Computed values

bare RuO2(110), surface Ru atom (bonded to 5 O; 1.4 Å below the surface's top heavy atom; one of 6 alike); r²SCAN ΔSCF on r²SCAN+rVV10 geometries (remark: its calibration, in a metal, may not carry over); BE(Ru 3d5/2) relative to the Fermi edge with single-line experimental calibration 280.58 eV
gas-phase reaction SbCl2(NMe2) → SbCl2 + NMe2; PBE0-D3(BJ); reactant Sb-N distance to the leaving group 1.989 Å; total Wiberg-Mayer bond order to the leaving ligand 0.93; relaxed bond stiffness (inverse compliance) of the bond being cleaved 278 N/m; total Bader charge of the departing ligand in the reactant complex -0.46 e; De to unrelaxed fragments 241 kJ/mol